First-principles data

According to r2SCAN, O₂₀Sn₉Ti [C2/m, #12] has a lattice thermal conductivity along a at 300 K by the Boltzmann equation in r2SCAN of 26.06 W/(m K), a lattice thermal conductivity along b at 300 K by the Boltzmann equation in r2SCAN of 23.43 W/(m K), a lattice thermal conductivity along c at 300 K by the Boltzmann equation in r2SCAN of 21.70 W/(m K), a free path beyond which half of the heat is carried at 300 K by the Boltzmann equation in r2SCAN of 72.6 nm, a mean lattice thermal conductivity with one isotope of each element at 300 K by the Boltzmann equation in r2SCAN of 24.53 W/(m K) and a share of the heat-carrying phonons' scattering that is by four-phonon collisions at 300 K by the Boltzmann equation in r2SCAN of 3.5 %.

According to r2SCAN, Ga₁₁S₁₆(210) [P-4m2, #115] has a surface energy of 0.3 J/m².

At the r2SCAN with independent particles and r2SCANh's gap level, Ba₂Nb₂O₇ [Cmcm, #63] (gap: own, wavelength: 589, thickness: 500) shows a spread of the onset of absorption between polarisations of 0.17 eV, an absorption coefficient at 589 nm of 0.00 per μm, a limiting solar efficiency of a film 500 nm thick of 0.0 %, an electronic permittivity by independent particles of 4.56 and a Abbe number of 24.2.

At the r2SCAN level, Au₃In₄Rb(113) [P4/mmm, #123] shows a work function of 3.4 eV.

At the HSE06, on the structure from r2SCAN+U level, CaTi2O4-type ferrosoferric oxide shows an electronic permittivity of 7.10.

According to r2SCAN, BaBi₂Ta₂O₉ (barium bismuth tantalate) [I4/mmm, #139] has a density of 9.18 g/cm³, an energy above competing phases of 17 meV/atom and a cohesive energy of 5.99 eV/atom.

At the r2SCAN level, Ca₅O₆Y [C2/m, #12] shows a bulk modulus of 123 GPa.

At the r2SCAN level, Sc₅Se₄(120) [I4/m, #87] shows a surface energy of 0.6 J/m².

At the r2SCAN level, Cu₄FePd₁₅ [P4/mmm, #123] shows a shear modulus of 56 GPa and a Young's modulus of 151 GPa.

According to HSE06, RbScTe₂ [R-3m, #166] has an energy of formation of -1.4 eV per atom.

At the r2SCAN+rVV10 with the gap of HSE06, with independent particles level, Bi₂O₄Sr [C2/m, #12] shows a film's extinction coefficient k at 633 nm of 0.00 and a film's refractive index n at 633 nm of 2.23.

According to r2SCAN, BaRhSn₄(112) [Cmcm, #63] has a work function of 3.6 eV.